crystal  space group  case  theory  remark  result
K₂SrB₃CN₂(0 0 1) surface  C2  -  r2SCAN+rVV10  -  surface energy 0.27 J/m²
CrRu3  P63/mmc  (0001) surface  r²SCAN  -  surface energy 2.45 J/m²
BaLaH₃O  P4/nmm  -  r2SCAN+rVV10  -  volume 17.9 Å³ per atom
Sc₆As₅Se(101̄0) surface  P6̄m2  -  r²SCAN  on the As side of (10−10), with the saddle 0.31 eV below the gas  barrier to splitting gaseous NH3 in r2SCAN 0.00 eV
IrPS(2 1 0) surface  P2₁3  -  r2SCAN+rVV10  -  surface energy 2.40 J/m²
CeTe2O6  P21/c  (10-1) surface  r²SCAN  -  surface energy 0.44 J/m²
Zr₃Si₃TeSe₂  Cmm2  -  r²SCAN  -  formation energy -1.09 eV per atom
Na₂MgCl₄(2 1 1) surface  Imma  -  r2SCAN+rVV10  -  surface energy 0.29 J/m²
EuCdZn6Ni8(CN)32  I-4  -  r²SCAN  the magnetic order is undecided  net magnetic moment 0.09 μB per atom
K2Y2PtTiO8  P21  -  PBEsol  -  net magnetic moment 0.00 μB per atom
RbZnSb  P4/nmm  -  r2SCAN+rVV10  -  volume 30.3 Å³ per atom
InAl4N5  P21  (001) surface  r²SCAN  -  surface energy 2.18 J/m²